DFT results

According to r²SCAN + SOC, Ba₃GeI₂ (Fddd, No. 70) has a valence spin splitting of 0.00 meV, a valence spin splitting coefficient α of 0.00 eV Å, a conduction spin splitting of 0.00 meV and a conduction spin splitting coefficient α of 0.00 eV Å.
According to r²SCAN + SOC, C₁₂H₁₅ClO₃ (P2₁, No. 4) has a valence spin splitting of 0.00 meV and a conduction spin splitting of 0.00 meV.
At the r²SCAN + SOC level, RbKTlCl3 (P21/m) shows a valence spin splitting of 0.00 meV, a valence spin splitting coefficient α of 0.00 eV Å, a conduction spin splitting of 0.00 meV and a conduction spin splitting coefficient α of 0.00 eV Å.
At the r²SCAN + SOC level, Rb₂GeTe₃O₁₂ (R-3m, No. 166) shows a valence spin splitting of 0.00 meV, a valence spin splitting coefficient α of 0.00 eV Å, a conduction spin splitting of 0.00 meV and a conduction spin splitting coefficient α of 0.00 eV Å.
According to r²SCAN + SOC, Rb2AgBiF6 (P21/c) has a valence spin splitting of 0.00 meV, a valence spin splitting coefficient α of 0.00 eV Å, a conduction spin splitting of 0.00 meV and a conduction spin splitting coefficient α of 0.00 eV Å.
At the r²SCAN + SOC level, LiFrF₂ (C2/c, No. 15) shows a valence spin splitting of 0.00 meV, a valence spin splitting coefficient α of 0.00 eV Å, a conduction spin splitting of 0.00 meV and a conduction spin splitting coefficient α of 0.00 eV Å.
At the r²SCAN + SOC level, HgH4TeO6 (Pna21) shows a valence spin splitting of 7 meV and a conduction spin splitting of 0.00 meV.
At the r²SCAN + SOC level, SrLi₂AsH (Cmcm, No. 63) shows a valence spin splitting of 0.00 meV, a valence spin splitting coefficient α of 0.00 eV Å, a conduction spin splitting of 0.00 meV and a conduction spin splitting coefficient α of 0.00 eV Å.
According to r²SCAN + SOC, PaLi₂SbO₆ (R-3, No. 148) has a valence spin splitting of 0.00 meV, a valence spin splitting coefficient α of 0.00 eV Å, a conduction spin splitting of 0.00 meV and a conduction spin splitting coefficient α of 0.00 eV Å.
According to r²SCAN + SOC, Tl2GeF6 (P-3m1) has a valence spin splitting of 0.00 meV, a valence spin splitting coefficient α of 0.00 eV Å, a conduction spin splitting of 0.00 meV and a conduction spin splitting coefficient α of 0.00 eV Å.
At the r²SCAN + SOC level, C₉H₁₄N₄O₃ (Pc, No. 7) shows a valence spin splitting of 0.00 meV and a conduction spin splitting of 0.00 meV.
According to r²SCAN + SOC, Sr4GeSi (R-3m) has a valence spin splitting of 0.00 meV, a valence spin splitting coefficient α of 0.00 eV Å, a conduction spin splitting of 0.00 meV and a conduction spin splitting coefficient α of 0.00 eV Å.
According to r²SCAN + SOC, VKF₆ (R-3, No. 148) has a valence spin splitting of 0.00 meV, a valence spin splitting coefficient α of 0.00 eV Å, a conduction spin splitting of 0.00 meV and a conduction spin splitting coefficient α of 0.00 eV Å.
According to r²SCAN + SOC, ZrGaBr₅ (C2/c, No. 15) has a valence spin splitting of 0.00 meV, a valence spin splitting coefficient α of 0.00 eV Å, a conduction spin splitting of 0.00 meV and a conduction spin splitting coefficient α of 0.00 eV Å.
According to r²SCAN + SOC, TiPb₂GeO₆ (P4mm, No. 99) has a valence spin splitting of 0.00 meV and a conduction spin splitting of 0.00 meV.
According to r²SCAN + SOC, Bi₂Ba₃ (R-3c, No. 167) has a valence spin splitting of 0.00 meV, a valence spin splitting coefficient α of 0.00 eV Å, a conduction spin splitting of 0.00 meV and a conduction spin splitting coefficient α of 0.00 eV Å.
According to r²SCAN + SOC, RhScMgO₄ (Imma, No. 74) has a valence spin splitting of 0.00 meV, a valence spin splitting coefficient α of 0.00 eV Å, a conduction spin splitting of 0.00 meV and a conduction spin splitting coefficient α of 0.00 eV Å.
At the r²SCAN + SOC level, Cs2SnAs2S6 (P-3m1) shows a valence spin splitting of 0.00 meV, a valence spin splitting coefficient α of 0.00 eV Å, a conduction spin splitting of 0.00 meV and a conduction spin splitting coefficient α of 0.00 eV Å.
At the r²SCAN + SOC level, BiAcCa₂O₆ (R3, No. 146) shows a valence spin splitting of 120 meV, a conduction spin splitting of 3 meV and a conduction spin splitting coefficient α of 0.14 eV Å.
At the r²SCAN + SOC level, Bi₁₀Ca₂O₁₇ (Cm, No. 8) shows a valence spin splitting of 4 meV, a conduction spin splitting of 20 meV and a conduction spin splitting coefficient α of 0.29 eV Å.
At the r²SCAN + SOC level, CH₃I (Pnma, No. 62) shows a valence spin splitting of 0.00 meV, a valence spin splitting coefficient α of 0.00 eV Å, a conduction spin splitting of 0.00 meV and a conduction spin splitting coefficient α of 0.00 eV Å.
At the r²SCAN + SOC level, Ba₃Ge₂As₄ (C2/c, No. 15) shows a valence spin splitting of 0.00 meV, a valence spin splitting coefficient α of 0.00 eV Å, a conduction spin splitting of 0.00 meV and a conduction spin splitting coefficient α of 0.00 eV Å.
At the r²SCAN + SOC level, ScYTl₂Te₄ (P2/m, No. 10) shows a valence spin splitting of 0.00 meV, a valence spin splitting coefficient α of 0.00 eV Å, a conduction spin splitting of 0.00 meV and a conduction spin splitting coefficient α of 0.00 eV Å.
According to r²SCAN + SOC, HgRb₂I₂F₂ (I4/mmm, No. 139) has a valence spin splitting of 0.00 meV, a valence spin splitting coefficient α of 0.00 eV Å, a conduction spin splitting of 0.00 meV and a conduction spin splitting coefficient α of 0.00 eV Å.
At the r²SCAN + SOC level, PdLa₂Se₃ (Pnma, No. 62) shows a valence spin splitting of 0.00 meV, a valence spin splitting coefficient α of 0.00 eV Å, a conduction spin splitting of 0.00 meV and a conduction spin splitting coefficient α of 0.00 eV Å.
According to r²SCAN + SOC, BiLi₃Br₆ (C2, No. 5) has a valence spin splitting of 10 meV and a conduction spin splitting of 29 meV.
According to r²SCAN + SOC, NiKPS₄ (P4₂/mnm, No. 136) has a valence spin splitting of 0.00 meV, a valence spin splitting coefficient α of 0.00 eV Å, a conduction spin splitting of 0.00 meV and a conduction spin splitting coefficient α of 0.00 eV Å.
At the r²SCAN + SOC level, Co₃LaO₆ (C2/m, No. 12) shows a valence spin splitting of 0.00 meV, a valence spin splitting coefficient α of 0.00 eV Å, a conduction spin splitting of 0.00 meV and a conduction spin splitting coefficient α of 0.00 eV Å.
According to r²SCAN + SOC, beta-glycine (C₂H₅O₂N) has a valence spin splitting of 3 meV and a conduction spin splitting of 0.00 meV.
At the r²SCAN + SOC level, MoHfMgO₆ (P4₂nm, No. 102) shows a valence spin splitting of 0.00 meV and a conduction spin splitting of 10 meV.
At the r²SCAN + SOC level, C14H11ClF3N (P-1) shows a valence spin splitting of 0.00 meV, a valence spin splitting coefficient α of 0.00 eV Å, a conduction spin splitting of 0.00 meV and a conduction spin splitting coefficient α of 0.00 eV Å.
At the r²SCAN + SOC level, Cu₂KRb₃Sb₂ (Pm, No. 6) shows a valence spin splitting of 0.00 meV, a conduction spin splitting of 0.00 meV and a conduction spin splitting coefficient α of 0.05 eV Å.